Compound; Case; Theory; Remark; Result
Ru(0001), with a quarter layer of O in hcp hollows (2×2); Cl atom (bonded to Zr, and to 2 Ru of the surface) of intact adsorbed ZrCl4, coverage 0.99 per nm²; RPBE ΔSCF on r²SCAN+rVV10 geometries; its lab check passed, but had no case like this; core-level Cl 2p3/2 binding energy (from the Fermi level, calibrated to one measured line) 198.84 eV
pristine W(110); "Cl atom (in Cl3MoO; bonded to Mo, and to W of the surface) of the adsorbed product of the step MoOCl4 → MoOCl3* + Cl*, surface concentration Γ = 0.88 nm⁻²"; r²SCAN ΔSCF on r²SCAN+rVV10 geometries; "its lab check passed, but had no case like this; not fully relaxed in its magnetic state; the product may have lower forms"; core-level Cl 2p3/2 binding energy (from the Fermi level, calibrated to one measured line) 198.68 eV
bare NiSi(010), in the setting Pnma, whose b is the shortest axis; "Cl atom (bonded to Ti, and to Si of the surface; one of 2 alike) of intact adsorbed TiCl4, coverage 0.89 per nm²"; r²SCAN ΔSCF on r²SCAN+rVV10 geometries; "its lab check passed, but had no case like this; the thin slab distorts; the surface is metastable, as it has a lower form; may be in another magnetic state; at best metastable, as a reacted form is lower"; core-level Cl 2p3/2 binding energy (from the Fermi level, calibrated to one measured line) 199.07 eV
amorphous InGaZnO4 with 6.9 OH per nm²; "Cl atom (in ClMoO2; bonded to Mo; accepting an H bond from O) of the adsorbed product of the step O-H* + MoO2Cl2 → O-MoO2Cl* + HCl, coverage 0.86 per nm²"; r²SCAN ΔSCF on r²SCAN+rVV10 geometries; "its lab check passed, but had no case like this; one small patch, and a learned potential made the glass; the surface is metastable, as it has a lower form; the product may have lower forms"; core-level Cl 2p3/2 binding energy (from the vacuum level of the adsorbate-free surface, calibrated to one measured line) 204.33 eV
pristine Rh(111); "Cl atom (bonded to Si, and to Rh of the surface; one of 4 alike) of intact adsorbed Si2Cl6, surface concentration Γ = 1.01 nm⁻²"; PBEsol ΔSCF on r²SCAN+rVV10 geometries; "its lab check passed, but had no case like this; at best metastable, as a reacted form is lower"; core-level Cl 2p3/2 binding energy (from the Fermi level, calibrated to one measured line) 200.02 eV
pristine Mo(110); "Cl atom (in ClH2Si; bonded to Si) of the adsorbed product of the step SiH2Cl2 → SiH2Cl* + Cl*, surface concentration Γ = 0.89 nm⁻²"; r²SCAN ΔSCF on r²SCAN+rVV10 geometries; "its lab check passed, but had no case like this; the product may have lower forms"; core-level Cl 2p3/2 binding energy (from the Fermi level, calibrated to one measured line) 199.30 eV
bare Si(100), with buckled dimers (p(2×2)); "Cl atom (in Cl3Si; bonded to Si; one of 3 alike) of reacted SiCl4 (split into Cl3Si (on Si) and Cl (on Si)), coverage 0.85 per nm²"; PBEsol ΔSCF on r²SCAN+rVV10 geometries; "its lab check passed, but had no case like this; other products may be lower"; core-level Cl 2p3/2 binding energy (from the vacuum level of the adsorbate-free surface, calibrated to one measured line) 204.73 eV
pristine surface of amorphous Al2O3; Cl atom (bonded to Al, and to Al of the surface) of intact adsorbed AlMe2Cl, surface concentration Γ = 0.90 nm⁻²; PBEsol ΔSCF on r²SCAN+rVV10 geometries; "its lab check passed, but had no case like this; one small patch, and a learned potential made the glass; at best metastable, as a reacted form is lower"; core-level Cl 2p3/2 binding energy (from the vacuum level of the adsorbate-free surface, calibrated to one measured line) 205.40 eV
α-cristobalite SiO2(101) surface with 4.9 single silanol groups per nm²; "Cl atom (in BCl2; bonded to B; one of 2 alike) of the adsorbed product of the step O-H* + BCl3 → O-BCl2* + HCl, surface concentration Γ = 0.61 nm⁻²"; PBEsol ΔSCF on r²SCAN+rVV10 geometries; "its lab check passed, but had no case like this; the product may have lower forms"; core-level Cl 2p3/2 binding energy (from the vacuum level of the adsorbate-free surface, calibrated to one measured line) 205.88 eV
pristine CoSi2(111) terminated by a complete Si–Co–Si triple layer; Cl atom (bonded to Si and Co of the surface) of reacted GeCl4 (split into Cl3Ge (on Co and Si) and Cl (on Co and Si)), surface concentration Γ = 0.91 nm⁻²; r²SCAN ΔSCF on r²SCAN+rVV10 geometries; "its lab check passed, but had no case like this; other products may be lower"; core-level Cl 2p3/2 binding energy (from the Fermi level, calibrated to one measured line) 198.81 eV
bare Cu(111); "Cl atom (in Cl3MoO; bonded to Mo, and to 2 Cu of the surface) of reacted MoOCl4 (split into Cl3MoO (on Cu) and Cl (on Cu)), coverage 1.14 per nm²"; RPBE ΔSCF on r²SCAN+rVV10 geometries; "its lab check passed, but had no case like this; other products may be lower"; core-level Cl 2p3/2 binding energy (from the Fermi level, calibrated to one measured line) 198.48 eV
(-111)-oriented monoclinic HfO2 after surface hydroxylation (2.3 × 10¹⁴ terminal and 2.3 × 10¹⁴ bridging OH groups/cm²); "Cl atom (bonded to Si, and to Hf of the surface; Cl-Si 2.14 Å, Cl-surface Hf 2.99 Å) of intact adsorbed SiCl4, surface concentration Γ = 0.76 nm⁻²"; HSE06 ΔSCF on r²SCAN+rVV10 geometries; "its lab check passed, but had no case like this; at best metastable, as a reacted form is lower"; core-level Cl 2p3/2 binding energy (from the vacuum level of the adsorbate-free surface, calibrated to one measured line) 204.94 eV
clean NiAl(110) slab; "Cl atom (bonded to Al, and to Al of the surface; one of 2 alike) of intact adsorbed AlMeCl2, surface concentration Γ = 1.08 nm⁻²"; PBEsol ΔSCF on r²SCAN+rVV10 geometries; its lab check passed, but had no case like this; core-level Cl 2p3/2 binding energy (from the Fermi level, calibrated to one measured line) 198.91 eV
clean TiN(100) slab; "Cl atom (in Cl2Hf; bonded to Hf, and to Ti of the surface; one of 2 alike) of the adsorbed product of the step HfCl3* → HfCl2* + Cl* (earlier: HfCl4 dissociates at its bond to Cl), surface concentration Γ = 0.86 nm⁻²"; PBEsol ΔSCF on r²SCAN+rVV10 geometries; "its lab check passed, but had no case like this; the product may have lower forms"; core-level Cl 2p3/2 binding energy (from the Fermi level, calibrated to one measured line) 199.58 eV
β-Si3N4(0001) termination carrying 6.0 NH2 + 6.0 NH per nm²; "Cl atom (in BCl2; bonded to B; one of 2 alike) of the adsorbed product of the step N-H* + BCl3 → N-BCl2* + HCl, surface concentration Γ = 0.67 nm⁻²"; r²SCAN ΔSCF on r²SCAN+rVV10 geometries; "its lab check passed, but had no case like this; the product may have lower forms"; core-level Cl 2p3/2 binding energy (from the vacuum level of the adsorbate-free surface, calibrated to one measured line) 204.18 eV
bare, unpassivated (101) surface of the anatase polymorph of TiO2; "Cl atom (in ClMoO2; bonded to Mo, and to Ti of the surface) of the adsorbed product of the step MoO2Cl2 → MoO2Cl* + Cl*, surface concentration Γ = 0.86 nm⁻²"; r²SCAN ΔSCF on r²SCAN+rVV10 geometries; "its lab check passed, but had no case like this; the product may have lower forms"; core-level Cl 2p3/2 binding energy (from the vacuum level of the adsorbate-free surface, calibrated to one measured line) 205.14 eV